First-principles data

crystal	space group	functional	result
K₂Ag₂HfS₄	C222	r²SCAN+rVV10 shifted to the HSE06 gap	refractive index n (λ → ∞) 2.17; high-frequency relative permittivity 4.72; n at 589 nm 2.28; double refraction at long wavelengths 0.037; birefringence Δn at 589 nm 0.038; Abbe number V_d 15
Sr2MgPt2In3	Cm	r²SCAN	Mg-site V_zz 1.80 ×10²¹ V/m²; asymmetry parameter η of the Mg EFG tensor 0.26; absolute value of the nuclear quadrupole coupling constant of magnesium 8.67 MHz; highest ν_NQR(Mg) 2.57 MHz
Sc2GaAs	Cmcm	r²SCAN	unscreened Drude plasma energy 2.84 eV; minimum unscreened ħω_p over polarizations 1.49 eV; ħω of the lowest plasmon 16.03 eV; fraction of incident sunlight absorbed by an opaque specimen 54 %; fraction of daylight transmitted by a 10-nm-thick film 27 %; energy width ΔE of the hyperbolic window 0.26 eV
Nb₄NiSi	I422	r²SCAN	absolute value of the nuclear quadrupole coupling constant of nickel 4.71 MHz; highest ν_NQR(Ni) 2.35 MHz; Si-site V_zz 2.04 ×10²¹ V/m²; asymmetry parameter η of the Si EFG tensor 0.00
Zn₂PaNpO₈	C2/m	r²SCAN shifted to the HSE06 gap	refractive index n along [010] at λ = 589 nm 2.18; index of refraction along a at a wavelength of 589 nm 2.31; RI (λ = 589 nm, ⊥ ab plane) 2.50
GaPBr	R3̄m	r²SCAN+rVV10 shifted to the HSE06 gap	n(E ⊥ c) at 589 nm 2.62; n_c(589 nm) 2.72
ScHfAu₂Ga₂	P6̄m2	r²SCAN	ΔH_f -0.68 eV/atom
RbCeCoO₄	P2₁/m	HSE	calculated lowest direct bandgap 3.18 eV
Mg₂PdZn₅	I4/mmm	r²SCAN	Im ε_inter at ħω = 0.5 eV 90; Im ε_inter at ħω = 0.75 eV 57; Im ε_inter at ħω = 1 eV 47; Im ε_inter at ħω = 1.25 eV 39; Im ε_inter at ħω = 1.5 eV 29; Im ε_inter at ħω = 2 eV 17
LaMoBO₆	P2₁	r²SCAN	shortest B–O distance 1.33 Å; shortest Mo–O distance 1.75 Å; shortest La–O distance 2.44 Å
NbOCl₃	P4₂/mnm	r²SCAN+rVV10	Nb-site V_zz -23.7 ×10²¹ V/m²; asymmetry parameter η of the Nb EFG tensor 0.16; absolute value of the nuclear quadrupole coupling constant of niobium 183 MHz; highest ν_NQR(Nb) 30.5 MHz; O-site V_zz -0.67 ×10²¹ V/m²; asymmetry parameter η of the O EFG tensor 0.45
Sc₁₄MgZr	Amm2	r²SCAN	net magnetization 0.061 T; degree of spin polarisation at the Fermi energy 3 %
AgAl₂	P4/nmm	r²SCAN	ħω_p 8.21 eV; √⟨v_F²⟩ 12.5 ×10⁵ m/s; product of electrical resistivity ρ and carrier mean free path λ 9.46 ×10⁻¹⁶ Ω m²; lowest plasma frequency ω_p 5.86 eV; largest principal value of ω_p 9.16 eV; resistivity × MFP along the best axis 7.74 ×10⁻¹⁶ Ω m²
MgPdPtIn	F-43m	r²SCAN	occupation n_5p per In atom 2.5; band center ε_5p − E_F of occupied In states -3.72 eV
AcCrGeO₆	P3̄1c	HSE	magnitude of the largest Cr magnetic moment within atomic spheres 1.00 Bohr magnetons
BaNi(SeO4)2	R-3	r²SCAN+U	site-projected magnetic moment of Ni 1.73 Bohr magnetons
K₂(H₆TeO₆)(NO₃)₂·2H₂O	P2₁/c	r²SCAN	effective mass of electrons along the crystallographic b axis 1.2 m_0; [101̄]-direction electron mass 2.0 m_0; m_e* at 26° from the (100) plane normal 6.9 m_0
SrCePd2Sb2	P-3m1	r²SCAN+rVV10	density of states at the Fermi energy including spin-orbit interaction 0.63 per eV per atom
Sr₄Cu₃Au	Pmm2	r²SCAN	density of states at the Fermi energy including spin-orbit interaction 0.57 per eV per atom
ordered AuIn₁.₅Al₀.₅	P4̄m2	r²SCAN	average Bader charge of Au -1.62 e; average Bader charge of In 0.57 e; average Bader charge of Al 1.53 e
As₂S₃	Pnma	r²SCAN+SOC	VB spin splitting 0.00 meV; α (VB spin splitting) 0.00 eV Å; energy separation of the spin-split conduction bands 0.00 meV; conduction band spin splitting parameter α_c 0.00 eV Å
Sr₂Cr₂O₇	C2/m	r²SCAN+U	elastic stiffness constant C11 139 GPa; elastic stiffness constant C12 47.2 GPa; elastic stiffness constant C13 55.5 GPa; elastic stiffness constant C22 83.2 GPa; elastic stiffness constant C23 55.0 GPa; elastic stiffness constant C33 84.3 GPa
LaAgTeSe	P2₁/c	r²SCAN+rVV10	Te-site V_zz 20.3 ×10²¹ V/m²; asymmetry parameter η of the Te EFG tensor 0.72; Se-site V_zz 7.35 ×10²¹ V/m²; asymmetry parameter η of the Se EFG tensor 0.53
beta-ReCl₄	-	r²SCAN+rVV10	occupation n_5d per Re atom 5.1; rhenium 5d band centre (filled states only, valence band top at zero) -3.42 eV; occupation n_3p per Cl atom 5.3; chlorine 3p band centre (filled states only, valence band top at zero) -3.20 eV